Calculated properties

r2SCAN+rVV10 predicts that GaP (110) on a LiF (100) substrate, lattice match 2 has a separation work of 0.217 J m⁻², a minimum interfacial distance of 2.01 Å and an interface dipole (ID) of 1.32 eV.
r2SCAN+rVV10 predicts that Pd (100) on a Ca2GeO4 (010) substrate (remark: this method failed a lab check: work of separation) has a separation work of 1.01 J m⁻².